## NbMo3SSe7 (P3m1)
rVV10 results
density of states within about 0.4 eV of the Fermi level: 0.218 states/eV per atom